First-principles data

bare W(110) surface, reaction Hf(NMe2)4 → C8H23HfN4* + H* (by C-H scission; Hf(NMe2)4 = tetrakis(dimethylamido)hafnium) at a full inhibitor layer of butanal (bound by butanal → C4H7O* + ½ H2; 4.0 per nm²), less one molecule per cell,, in-plane cell area 1.48 nm² by r²SCAN+rVV10 => q_Bader of the reacting W atom at the transition state 0.24 e, q_Bader of the reacting C atom at the transition state 0.28 e, q_Bader of the reacting H atom at the transition state -0.21 e